Ar trapped at a vacancy of N in ZrN (space group Fm-3m) was studied in r²SCAN (remark: not checked against measurements; the small cell strains the interstitial, raising its energy), where its log10 of the vacancies per host atom needed to trap half of the Ar (100 °C) equals -58.4, its log10 of the vacancies per host atom needed to trap half of the Ar (400 °C) equals -32.3 and its log10 of the vacancies per host atom needed to trap half of the Ar (800 °C) equals -20.1. Ar trapped at a vacancy of N in TiAlN2 (space group I41/amd) was studied in r2SCAN+rVV10 on rescaled r2SCAN geometries (remark: not checked against measurements; the small cell strains the interstitial, raising its energy), where its log10 of the vacancies per host atom needed to trap half of the Ar (100 °C) equals -82.4, its log10 of the vacancies per host atom needed to trap half of the Ar (400 °C) equals -45.7 and its log10 of the vacancies per host atom needed to trap half of the Ar (800 °C) equals -28.7. Ar trapped at a vacancy of Si in TiSi<sub>2</sub> (space group Cmcm) (lowest in energy of the symmetry-distinct Si sites) was studied in r2SCAN+rVV10 on rescaled r2SCAN geometries (remark: not checked against measurements; the lowest interstitial has a host atom off its site, which may take a high barrier to reach; the small cell strains the interstitial, raising its energy; includes the vacancy's move to another kind of site), where its log10 of the vacancies per host atom needed to trap half of the Ar (100 °C) equals -63.9, its log10 of the vacancies per host atom needed to trap half of the Ar (400 °C) equals -35.6 and its log10 of the vacancies per host atom needed to trap half of the Ar (800 °C) equals -22.4. Within r2SCAN+rVV10 on rescaled r2SCAN geometries, Ar trapped at a vacancy of Ir in IrSi (space group Pnma) (remark: not checked against measurements; the small cell strains the interstitial, raising its energy) is found to have a log10 of the vacancies per host atom needed to trap half of the Ar (100 °C) of -31.6, a log10 of the vacancies per host atom needed to trap half of the Ar (400 °C) of -17.6 and a log10 of the vacancies per host atom needed to trap half of the Ar (800 °C) of -11.1.